rutile VO2 (space group P4_2/mnm)
functional: PBEsol+DMFT
largest screened d-shell local moment in the paramagnetic phase: 0.645 μ_B
max. d-shell μ_inst: 1.573 μ_B